Calculations on cubic LaAlO3 in Pm-3m with GGA-PBEsol yield a mean electron effective mass of 0.52 m_e.
Calculations on YScO3 in P-3m1 (2/2 superlattice) with r²SCAN yield a mean electron effective mass of 1.03 m_e.
With GGA-PBEsol, we obtain for Ge2SiCAs4O2 in P1 (2/2 superlattice) a mean electron effective mass of 0.52 m_e.
With GGA-PBE, we obtain for ordered Zn0.5Cd0.5Te in P3m1 (1/1 superlattice) a mean electron effective mass of 0.06 m_e.